| Formula | Symmetry | Case | Functional | Unoccupied surface-state depth (Ec − Ess) [eV] | Average surface stress (fxx + fyy)/2 (positive in tension) [N/m] |
|---|---|---|---|---|---|
| (110) wurtzite-derived Mg2SbN3 surface | #36 | MgSbN2-terminated, with MgN beneath | DFT-r2SCAN | 0.34 | -0.6 |